When the gas-phase dissociation Bi(vinyl)⁻ → Bi + C2H3⁻ is calculated with ωB97M-V//ωB97X-D3(BJ) (remark: not checked against measurements), the D(0 K) is 2.68 eV.

When the gas-phase dissociation AlCl(NMe3) → AlCl + NMe3 is calculated with PBE0-D3(BJ)//ωB97X-D3(BJ) (remark: not checked against measurements), the bond strength (BDE, 0 K) is 0.66 eV.

When the tellurium–thallium neutral-atom pair in isolation (lowest electronic state found, spin-unrestricted) is calculated with scalar-relativistic PBE0 (remark: unlike r2SCAN's), the difference between the numbers of majority- and minority-spin electrons at 0.6 Å is 3.

When the reaction Hthd → C11H19O2* + H* (by C-H scission; Hthd = 2,2,6,6-tetramethyl-3,5-heptanedione (enol)) on bare Cu(111) (1.48 nm² cell) is calculated with RPBE//r2SCAN+rVV10 (remark: r2SCAN+rVV10 missed its lab check on barriers), the energy barrier with respect to the adsorbed state is 1.84 eV and the saddle-point energy relative to the isolated reactants is 2.70 eV.

We ran unimolecular rate theory on ωB97M-V//PBE0-D3(BJ) on gaseous CHCCCH (10 Pa in 100 Pa of N2) (remark: this method missed its lab check on main-group rates; faster routes may be missing) and found that its log10 of an upper bound on the total one-step unimolecular decomposition rate in s⁻¹ at 100 °C is -58.1, its log10 of an upper bound on the total one-step unimolecular decomposition rate in s⁻¹ at 200 °C is -42.1, its log10 of an upper bound on the total one-step unimolecular decomposition rate in s⁻¹ at 300 °C is -31.8 and its log10 of an upper bound on the total one-step unimolecular decomposition rate in s⁻¹ at 400 °C is -24.5.

When an O atom (neighbours Ga at 1.84 Å (which has 4 O), Zn at 2.11 Å (4 O), Zn at 2.17 Å (4 O), In at 2.19 Å (5 O)) in amorphous In-Ga-Zn oxide (In:Ga:Zn = 1:3:6) (defect-free, quenched sample 1, 1 eV broadening, energy scale calibrated to ZnO's measured peak) is calculated with LAK with a full core hole on r2SCAN geometries (remark: such values missed their lab check; a learned potential made the glass), the leading-edge position of the O K-edge XAS at σ_abs = 0.25 Mb is 531.93 eV, the O K-edge XAS intensity-weighted average energy (IWAE, 528–548 eV) is 538.40 eV, the energy position of peak 1 of 2 in the O K-edge X-ray absorption near-edge structure is 533.7 eV and the energy position of oxygen K-edge XANES peak 2 of 2 is 537.9 eV.

When a free-standing (111) slab of polar orthorhombic (Pca21) ZrO2 with 2 cation layers (polar axis c, with 4 × (O replaced by 2 F) on each face per 46 Å² cell, faces named by its polarization as cut) is calculated with r2SCAN on r2SCAN+rVV10 geometries (remark: not checked against measurements; the film left that phase as it relaxed, and what it became depends on the search; the phase may yet survive in DFT), the slab excess energy over the bulk crystal and isolated HF and H2O at 0 K, divided by the combined area of both faces is -1.235 J/m^2, the ΔE vs. bulk m-phase (P21/c) and free HF and H2O at 0 K is -831.7 meV per cation, the reaction energy relative to the bare film per O replaced by 2 F, consuming HF and releasing H2O (negative if favorable) is -1.760 eV and the vacuum level of the positively polarized surface relative to the negatively polarized surface is 0.43 eV.

We ran r2SCAN+rVV10 on wurtzite GaN with Ca on 12.5% of the cation sites and compensating vacancies on 4.17% of the N sites (stress-free, one quasi-random Ga42Ca6N46 cell) (remark: not checked against measurements; the gap is narrow, which makes responses unsure) and found that its thickness-extensional coupling factor squared, k_t² is 4.5 %.

When the reaction OSiO* → SiO* + O* on Si-terminated PtSi(011) (axes b < a < c) is calculated with optB88-vdW//rev-vdW-DF2 (remark: not checked against measurements; the surface itself rearranges), the ΔE_r (each adsorbed species calculated separately) is 1.39 eV.

When the transition state in the aqueous cleavage of the Ga-O bond of Ga(OH)2(H2O)-OZn(OH)(H2O)2 (a cluster model of an oxide of In, Ga, Zn or Sn, such as IGZO or ITO) by OH⁻ (3 further explicit waters, etchant at 1 mol/L, hydrolysis; at this point: Ga-O breaks) is calculated with ωB97M-V/SMD//B3LYP-D4, the WBI(Ga–O_leaving) is 0.16, the intrinsic atomic orbital (IAO) charge on the Ga center is 1.29 e and the leaving-oxygen IAO charge is -1.09 e.

We ran PBE0-D3(BJ) on the gas-phase reaction CF → C + F and found that its ΔH_diss(298 K) of the bond is 557.4 kJ mol⁻¹ and its ΔrS(298 K, 1 bar) is 104 J/(mol K).

We ran PBEsol + Kubo-Greenwood on OsSi in amorphous form (melt-quenched, atoms at rest) (remark: the same calculation in r2SCAN missed its lab check on glasses; the true value may be far higher, owing to localization; not fully relaxed; a learned potential made the glass) and found that its residual dc resistivity is 358 μΩ·cm.